- VNiO4 [Imma], ε_biax = +2.4% in the (001) plane: r²SCAN lattice constant a 5.837 angstrom, b lattice parameter 6.267 angstrom, c lattice constant 6.629 angstrom, calculated density 4.757 g/cm³, ⟨dNN⟩ 1.809 angstrom, shortest Ni–X distance (X in the first shell) 1.914 angstrom